Calculated properties

crystal	space group	method	result
zirconium tin titanium telluride Zr$_{2}$SnTiTe$_{8}$	#12	HSE06+D3(BJ)	theoretical band gap 0.00 eV
MgYAg2	P4/mmm	DFT-r2SCAN	bulk modulus 67 GPa